According to harmonic transition-state theory on RPBE//rev-vdW-DF2, the elementary step CH3CH(CH3)NCH2* → CH3CH(CH3)NCH* + H* at the Al/Co-terminated (110) surface of CoAl has a log10(k_rev/s⁻¹) at 300 °C, per site at unit coverages of 6.9 and a log10 of the reaction probability per gas-surface collision at 300 °C of 0.0.

According to transition-state theory on optB88-vdW//r2SCAN+rVV10 (no better than guessing on published processes), the initial uptake of tetrakis(dimethylamido)hafnium after the inhibitor N,N-dimethylaniline (100 Pa; a layer with a one-molecule gap in each cell wherever it stays) on bare W(110) against amorphous Si3N4 having 4.3 NH2 and 4.3 NH sites per nm² (under 10 Pa of precursor) (remark: r2SCAN+rVV10 missed its lab check on sticking probabilities; first steps on ideal surfaces, not a film's selectivity; one patch of a glass that a learned potential made; the slab has a lower form; this approach missed its lab check on selectivity; uptake on W(110) is rough) has an orders of magnitude by which uptake on W(110) is faster than on Si3N4 at 150 °C of -5.0, an orders of magnitude by which uptake on W(110) is faster than on Si3N4 at 250 °C of -4.4 and an orders of magnitude by which uptake on W(110) is faster than on Si3N4 at 350 °C of -3.7.

At the ωB97M(2)//PBE0-D3(BJ) level, the gas-phase reaction Li(NMe2) → LiH + MeN=CH2 (remark: not checked against measurements) shows a reaction enthalpy at 298 K of 144.0 kJ mol⁻¹.

At the r2SCAN-D4//ωB97X-D3(BJ) level, the gas-phase ion-pair formation e⁻ + TeMe(CF3) → Te(CF3)⁻ + CH3⁺ + e⁻ (remark: not checked against measurements) shows an Eth (thermochemical, 0 K) of 9.76 eV.

According to HSE06 on r2SCAN geometries, an O atom (bonded to 3 In; to 3 In and 1 Ga without the defect; 3.95 Å from the defect) at an O vacancy (charge 0; the missing O was bonded to 3 In and 1 Ga; nearest metals In at 1.7 Å, In at 2.0 Å, Ga at 2.2 Å, In at 2.7 Å and Ga at 3.3 Å) in a-In-Ga-O (cation ratio In:Ga = 2:1) (remark: such values missed their lab check; a learned potential made the glass; includes a lasting rearrangement of the glass) has a ¹⁷O C_Q of -1.61 MHz.

At the scalar-relativistic ωB97M-V level, a single gas-phase pair of neutral Cd and Sb atoms (lowest-energy state found, zero impact parameter, as a function of c.m. collision energy) (remark: not checked against measurements) shows a closest-approach distance at 1000 eV of 0.725 Å and a closest-approach distance at 3000 eV of 0.524 Å.

At the optB88-vdW//rev-vdW-DF2 level, the reaction Ru(CH3C(O)CHC(CH2)O)(acac)2* → Ru(acac)2* + CH3C(O)CHC(CH2)O* on Ru(10-15) (acac: acetylacetonate) (remark: this method puts whole depositions too far uphill) shows a reaction energy for separately adsorbed reactants and products of -1.01 eV.

According to LDA, non-polar orthorhombic (Pbcn) HfO2 with Al on 6.25% of the cation sites and Nb on 6.25% of the cation sites (stress-free, one quasi-random Hf28Al2Nb2O64 cell) (remark: not checked against measurements) has an E − E_Pca2_1 of 81.6 meV per formula unit.

At the HSE06//r2SCAN+rVV10 level, the reaction O(surface) + F2(g) → 2 F(surface) + 1/2 O2(g) on rearranged form of amorphous HfO2 with F, after replacing 3.3 O per nm² by 2 F each (1.20 nm² cell) (remark: not checked against measurements; a rebuilt layer, which a real surface needn't reach; one patch of a glass that a learned potential made; the slab may be too thin) shows an average ΔE of reaction over the coverage range from zero to the present coverage of -4.60 eV.

At the r2SCAN on HSE06 geometries level, Pt on Si's site in alpha-quartz SiO2 (P3221) (charge +1, spin 1/2, about C2 symmetry, nucleus: O with 2 Si at 1.60 to 1.61 Å, 4.27 Å from the atom with the most spin, mean of 2 alike) (remark: the ground state is unsure; in a test radical the isotropic part was over 25% off the all-electron value) shows a Fermi contact hyperfine coupling a_iso of ¹⁷O of -5.35 MHz and an anisotropic part b of the ¹⁷O hyperfine interaction (A∥ = a_iso + 2b) of -3.41 MHz.

According to scalar-relativistic Hartree-Fock, a single gas-phase pair of neutral Mg and As atoms (lowest-lying state found, measured from the free-atom dissociation limit) (remark: not checked against measurements) has an interaction energy at a separation of 1.8 Å of 4.649 eV, an interaction energy at a separation of 2 Å of 2.034 eV, an interaction energy at a separation of 2.2 Å of 0.594 eV and an interaction energy at a separation of 2.4 Å of -0.014 eV.

At the HSE06-D3//r2SCAN+rVV10 level, atomic Cl adsorbed on hydroxylated β-Ga2O3(010), with 5.8 terminal OH and 5.8 bridging OH per nm² (areal density of adsorbates: 0.73 nm⁻²) (remark: not checked against measurements) shows an energy of adsorption, negative when adsorption is favorable of -0.74 eV and an E(adsorbate/surface) − E(surface) − ½E(Cl2) of 0.57 eV.

According to DD-r2SCAN, interstitial vanadium in zinc-blende SiGe (ordered alloy, lowest-energy configuration for each charge state) (remark: the spin is unsure; not checked against measurements) has a V_rel (q = 0) of 4.0 Å3, a formation energy sensitivity to equibiaxial tensile strain in the (001) plane for the defect with charge 0, ∂E_form/∂ε of -28 meV/%, a lowest slope of formation energy vs. tensile strain among defect orientations, uniaxial stress along [110], charge 0 of -21 meV/% and a rate of change of the formation energy with uniaxial-stress tensile strain along [110], q = 0, highest value over orientations of -7 meV/%.

At the HSE06 level, C on Al's site in wurtzite AlN (P63mc) (in its lowest form at each charge) (remark: not checked against measurements) shows a lowest principal value of the force dipole tensor at defect charge q = 0 (positive when it dilates the crystal) of -13.9 eV, an intermediate principal elastic dipole component, charge 0 (sign convention: positive = expansive) of -13.5 eV and a largest eigenvalue of the defect force-dipole tensor at charge 0 (positive when the defect expands the lattice) of 2.5 eV.

At the B2GP-PLYP-D3(BJ)//ωB97X-D3(BJ) level, the gas-phase dissociative ionization e⁻ + Ir(O)H2 → Ir(O)H⁺ + H + 2 e⁻ (remark: not checked against measurements) shows an Eth (thermochemical, 0 K) of 12.32 eV.

At the DD-RSH-CAM level, interstitial Mo in tetragonal PbTiO3 (P4mm) (remark: a lower state may be missing; less sure for a partly filled d or f shell; an unsure finite-size correction; this method missed its lab check) shows a transition level ε(+5/+6) measured from the VBM of 0.76 eV and a transition level ε(+5/+6) measured down from the CBM of 3.12 eV.

According to r²SCAN, an O atom (bonded to 2 In and 1 Zn; 3.00 Å from the defect) at interstitial H (charge -1; as H on metal; nearest metals Zn at 1.7 Å, In at 1.8 Å, Zn at 2.9 Å, In at 3.2 Å and Ga at 3.3 Å) in low-density a-InGaZnO4 model with ρ = 4.75 g·cm⁻³ (remark: not checked against measurements; a learned potential made the glass; usually not the lowest form at this charge; without the cell's charged background, about 0.2 eV higher per unit of positive charge; with the core hole its sign may differ) has an O 1s binding energy shift without final-state effects, relative to the O average in the defect-free film of -0.64 eV and a defect-induced initial-state shift in the O 1s binding energy of the same atom of -0.26 eV.

According to rev-vdW-DF2, the band of the umbrella of CH3 bonded to Si (3 modes per cell) at the reacting site after the step O-H* + SiMe3(NMe2) → O-SiMe3* + HNMe2 on OH-terminated wurtzite ZnO(0001) (5.6 bridging OH nm⁻²) (cell covering 1.1 square nanometres) (remark: such values missed their lab check in r2SCAN+rVV10; the slab has an unscreened polarization field; the product may have lower forms) has a harmonic freq. (intensity-weighted avg.) of 1221 cm-1.

At the DD-RSH-CAM level, Cu on W's site in 2H-WSe2 (P63/mmc) (remark: this method missed its lab check) shows a max. stable charge state q of 0.00 e and a lowest stable charge state q of -2 e.

According to transition-state theory on r2SCAN+rVV10, H2O adsorbed on a full inhibitor layer of butylphosphonic acid (bound by BuPO3H2 → PC4H10O3* + ½ H2; 5.9 per nm²) on bare Mo(110) surface (cell footprint 1.54 nm²) (remark: this method missed its lab check on layers' densities and losses; includes a rearrangement of the surface) has an activation energy for molecular desorption from the Arrhenius equation at 250 °C of 0.06 eV, a log10 of the pre-exponential factor for molecular desorption in s⁻¹ at 250 °C of 13.5, a log10 of the rate constant for non-dissociative desorption in s⁻¹ at 150 °C of 12.7, a log10 of the rate constant for non-dissociative desorption in s⁻¹ at 250 °C of 12.9, a log10 of the rate constant for non-dissociative desorption in s⁻¹ at 350 °C of 12.9 and a log10 of the rate constant for non-dissociative desorption in s⁻¹ at 450 °C of 13.0.

At the scalar-relativistic r2SCAN level, a single gas-phase pair of neutral C and Co atoms (lowest state identified, negative values mean the cobalt end is negative) shows a dipole moment at a separation of 0.35 Å of -0.15 D, a dipole moment at a separation of 0.4 Å of -0.54 D, a dipole moment at a separation of 0.45 Å of -0.92 D, a dipole moment at a separation of 0.5 Å of -1.06 D, a dipole moment at a separation of 0.6 Å of -1.11 D and a dipole moment at a separation of 0.7 Å of -1.73 D.

According to CCSD(T)//ωB97X-D3(BJ), dissociative electron capture by gaseous LaOCl to give LaCl + O⁻ (remark: not checked against measurements; a ground state's spin is unsure) has an Eth (thermochemical, 0 K) of 6.32 eV.

At the rev-vdW-DF2//r2SCAN+rVV10 level, the reaction N-[C4H8O]* + Mo(NtBu)2(NMe2)2 → N-Mo(NtBu)2(NMe2)* + [C4H8O]NMe2* (Mo(NtBu)2(NMe2)2 = bis(tert-butylimido)bis(dimethylamido)molybdenum) at a full inhibitor layer of butanal (bound by butanal → C4H8O*; 0.9 per nm²) on amorphous Si3N4 with 4.3×10¹⁴ cm⁻² NH2 and 4.3×10¹⁴ cm⁻² NH (cell footprint 1.16 nm²) (remark: not checked against measurements; crowded by its periodic images; from a constrained structure, not a true saddle; its edge-sharing tetrahedra may be unusually reactive; one patch of a glass that a learned potential made; the slab has a lower form) shows a transition-state energy relative to the adsorbed state of 5.23 eV.

According to r2SCAN+rVV10 with PBEsol's Born charges and ε∞, SrHfO3 with the perovskite structure ((001)-oriented film under +3% biaxial strain, Pnma phase, pseudocubic axes with a ≤ b, single domain, constant strain, T = 0 K) (remark: not checked against measurements) has a directionally averaged static relative permittivity εr of 45.2, a static relative permittivity along the film normal of 25.4, a static relative permittivity along the a axis of 55.2, a total (electronic + ionic) dielectric constant along b of 55.2 and a c-axis static dielectric constant of 25.4.

At the HSE06 level, Ru at the Ga position in CuAu-I GaAlAs2 (atomically ordered alloy) (remark: less sure for a partly filled d or f shell) shows a transition level ε(0/+1) measured from the VBM of 0.78 eV, a transition level ε(0/+1) measured down from the CBM of 1.07 eV, a transition level ε(-1/0) measured from the VBM of 1.24 eV and a transition level ε(-1/0) measured down from the CBM of 0.60 eV.

According to DD-RSH-CAM, interstitial Al in BN (F-43m) (remark: a lower state may be missing; the guest may have taken a host atom's site; this method missed its lab check on levels) has an emission linewidth at 300 K for hole capture by the 0 charge state of 0.86 eV.

According to LDA, zinc blende AlN co-doped with 33.3% Mg and 16.7% V on the cation sites (zero stress, one Al24Mg16V8N48 special quasirandom structure (SQS)) (remark: not checked against measurements) has an a-axis lattice constant of 4.455 Å.

At the PBEsol level, 6-atom Pd cluster on clean W2N(001) in the tetragonal β-Mo2N structure type (lowest-energy geometry found, no chemical reaction with the support) (remark: the same calculation in r2SCAN+rVV10 missed its lab check; rests on an intact structure that is metastable against reacting with the surface; the surface is metastable, as it has a lower form; the flat form isn't level) shows an E_4 + E_2 − EN (adsorbed clusters, N the total number of atoms) of 0.86 eV and an E_3 + E_3 − EN (adsorbed clusters, N the total number of atoms) of 0.63 eV.

At the ωB97M-V//ωB97X-D3(BJ) level, gaseous MoCp(allyl)(CO)2 (name: (allyl)dicarbonyl(cyclopentadienyl)molybdenum) shows a Mo(4d) character of the attached electron's orbital in the anion's rearranged structure of 59 %, a C(2p) character of the attached electron's orbital in the anion's rearranged structure of 20 %, an O(2p) character of the attached electron's orbital in the anion's rearranged structure of 16 % and an RMS radius of the excess-electron orbital in the rearranged anion of 1.8 Å.

According to harmonic transition-state theory on optB88-vdW//rev-vdW-DF2, the reaction CH2OH* → HCHO* + H* on Al/Rh-terminated RhAl(110) (remark: the same calculation in rev-vdW-DF2 missed its lab check on barriers) has a log₁₀ of the forward rate constant kf (s⁻¹) at 200 °C of 8.9, a log₁₀ of the forward rate constant kf (s⁻¹) at 300 °C of 9.6, a log₁₀ of the forward rate constant kf (s⁻¹) at 400 °C of 10.1 and a log10(k_rev/s⁻¹) at 300 °C, per site at unit coverages of 5.6.

At the r²SCAN level, CeMg2Si2-type BaPd2As2 (structure optimized with r2SCAN) shows a Sharvin conductance per unit area through the (001) plane of 0.265 ×10¹⁵ S/m², a Sharvin conductance per unit area through the (100) plane of 0.322 ×10¹⁵ S/m², a Sharvin conductance per unit area through the (110) plane of 0.395 ×10¹⁵ S/m², a Sharvin conductance per unit area through the (101) plane of 0.329 ×10¹⁵ S/m² and a Sharvin conductance per unit area through the (111) plane of 0.370 ×10¹⁵ S/m².

According to r²SCAN, S on the Si site at the (101) twin boundary in MnP-type NiSi (areal solute density 1/1.01 nm⁻²) (remark: not checked against measurements) has a segregation energy at the most stable site, relative to a substitutional site in bulk NiSi (negative = favorable segregation) of -0.32 eV.